Computed values

HISS gives H_i in amorphous InGaZnO4 generated with a cooling rate of 270 K/ps (remark: a learned potential made the glass; the activation energy is too high, to judge by measurements) a spread (σ) between samples of the long-range migration energy barrier from the most stable site, charge +1 of 0.22 eV.